1. cubic scandium trialuminide [#221], L12 structure, in uniaxial strain normal to (111), lateral lattice held: r2SCAN distance between the Al-Al neighbours that the load stretches most (at 15% tensile strain) 3.182 Å, distance between the Al-Al neighbours that the load stretches most (at 18% tensile strain) 3.243 Å, distance between the Al-Al neighbours that the load stretches most (at 21% tensile strain) 3.304 Å, distance between the Al-Al neighbours that the load stretches most (at 24% tensile strain) 3.365 Å